Lu4NbV3Si4 (space group I-42m) was studied in SevenNet-l3i5 (machine-learned potential), where its volume per atom equals 18.8 Å³/atom.